Simulation summary

At the rev-vdW-DF2//r2SCAN+rVV10 level, the reaction Ru(EtCp)2 → C14H17Ru* + H* (by C-H scission; Ru(EtCp)2 = bis(ethylcyclopentadienyl)ruthenium) at a full inhibitor layer of aniline (bound by aniline → C6H6N* + ½ H2; 2.0 per nm²), less one molecule per cell, on clean tungsten (110) surface (1.48 nm² surface unit cell) (remark: not checked against measurements) shows an E_TS relative to the separated reactants of -2.57 eV, an energy barrier with respect to the adsorbed state of 0.38 eV, a shift of the transition-state energy by the inhibitor, inhibited less uninhibited surface, each at its best site of 0.89 eV and a reaction energy before product desorption, relative to the separated reactants of -3.47 eV. At the ωB97M-V//ωB97X-D3(BJ) level, the gas-phase dissociation GeMe(SiH3)⁻ → Ge(SiH3) + CH3⁻ (remark: not checked against measurements) shows a reaction energy for dissociation at 0 K of 3.85 eV. According to ωB97X-D3(BJ), the gas-phase protolysis WH2Cp2 + N2H4 → WH2(NH2NH)Cp + CpH has a ΔS_rxn at 298 K and 1 bar of 29.7 J/(mol K) and a ZPE correction to ΔH_rxn of -7.8 kJ mol⁻¹. According to DFT (r2SCAN), the I1 stacking fault on (0001) in Be in P63/mmc (remark: rough) has an excess volume per unit fault area, ΔV/A of 0.02 angstrom. At the LC-ωPBE-D3(BJ)/SMD//B3LYP-D4 level, the aqueous reaction H2O2 + H16GeSi9 (SMILES [SiH2]1[SiH]2[SiH2][SiH]3[SiH2][SiH]1[SiH2][GeH]([SiH2]2)[SiH2]3) → H2O + H16GeOSi9 (SMILES [O]1[SiH2][SiH]2[SiH2][SiH]3[SiH2][SiH]([SiH2]2)[SiH2][GeH]1[SiH2]3) (undissociated molecules at 1 mol/L in pure water, no explicit solvent) (remark: checked against only a few measurements) shows a ΔG of reaction (25 °C) of -385.9 kJ mol⁻¹. At the r2SCAN+rVV10 level, Cr_Mo+V_Te defect complex in free-standing 2H-MoTe2 single layer (remark: a lower bound, as the guest's own compounds aren't counted; not checked against measurements) shows a neutral defect formation energy (Mo-rich, Cr from bcc Cr) of 2.35 eV and a neutral defect formation energy (Te-rich, Cr from bcc Cr) of 2.02 eV. At the ωB97M-V//ωB97X-D3(BJ) level, the reactant-side complex (HfCl4 + Si(CH3)(OSiH3)3 → Hf(CH3)Cl3 + SiCl(OSiH3)3, gas phase) (singlet; second reactant: a molecular model of a methyl; surface modeled: a low-k organosilicate) (remark: not checked against measurements) shows an enthalpy at 298 K with respect to the infinitely separated reactants of -56.1 kJ mol⁻¹. According to RPBE-D3//r2SCAN+rVV10, Cl2 on the fluorinated (001) surface of monoclinic HfO2 carrying 7.6 bridging F atoms per nm² (intact molecule, surface coverage 0.95 nm^-2) (remark: not checked against measurements; one of several forms of this termination; the surface is metastable, as it has a lower form) has an adsorption energy E_ads (negative = exothermic) of -0.39 eV. At the PBEsol ΔSCF on HSE06 geometries level, an O atom (bonded to 1 Ga at 1.96 Å, 2 Zn at 1.98 to 2.12 Å and 1 In at 2.09 Å; 2.9 Å from the defect's centre; 2.8 Å into the amorphous InGaZnO4 from the interface) at an O vacancy with added 2 F (charge 0; 2.0 Å into the amorphous InGaZnO4 from the interface) in a stack of amorphous SiO2 on amorphous InGaZnO4 (model 2) (remark: atoms' shifts narrowly missed their lab check; one small model of the interface) shows an E_B(O 1s, with defect) − E_B(O 1s, same atom without defect) of -0.39 eV, an initial-state term of ΔE_B(O 1s) relative to the same atom in the defect-free model of -0.35 eV and a core-hole screening contribution to the O 1s shift with respect to the same atom in the absence of the defect of -0.04 eV. According to rev-vdW-DF2, NHCH2CH2N adsorbed on the Al/Ni termination of NiAl(110) (remark: this method missed its lab check) has a ΔE_f (vs. NH3(g), CH4(g), H2(g)) of 1.58 eV. According to r2SCAN+rVV10, a free-standing (110) film of 10 cation layers cut from rock salt (Fm-3m) MgO (in-plane lattice relaxed, with areas as cut, bare) (remark: this method missed its lab check) has an interlayer relaxation between cation layers 1 and 2 relative to the bulk (numbered from the surface, averaged over both faces) of -13.7 %, an interlayer relaxation between cation layers 2 and 3 relative to the bulk (numbered from the surface, averaged over both faces) of 7.5 %, an interlayer relaxation between cation layers 3 and 4 relative to the bulk (numbered from the surface, averaged over both faces) of -2.2 %, an interlayer relaxation between cation layers 4 and 5 relative to the bulk (numbered from the surface, averaged over both faces) of 1.7 % and an interlayer relaxation between cation layers 5 and 6 relative to the bulk (numbered from the surface, averaged over both faces) of -0.4 %. According to B2GP-PLYP-D3(BJ)//ωB97X-D3(BJ), the gas-phase dissociative electron attachment e⁻ + TaCl2(OEt) → TaCl2 + OEt⁻ (remark: not checked against measurements; a ground state's spin is unsure) has a thermochemical threshold E_th(0 K) of 3.61 eV.